First-principles data

a Ga vacancy near the interface of SiO2 on the polar faces of GaN, 3.3 Å into the GaN from interface 1, the Ga face, (0001), of GaN against SiO2, at a site bonded to 4 N by HISS (remark: one site in one model; shallow levels aren't counted; the defect moves or rebonds away from this site; a broken-symmetry spin state) → equilibrium charge state with E_F = E_VBM of GaN 4 e, stable charge state at the CBM of GaN -3 e
Ga at the Si site near the Si3N4-on-GaN polar-face interfaces, interface 1, GaN (0001) (Ga face)/amorphous Si3N4, d = 2.6 Å into the Si3N4, site bonded to 4 N atoms by TASK (remark: one site in one model; shallow levels aren't counted; the defect moves or rebonds away from this site) → equilibrium charge state with E_F = E_VBM of GaN 0.00 e, stable charge state at the CBM of GaN -1 e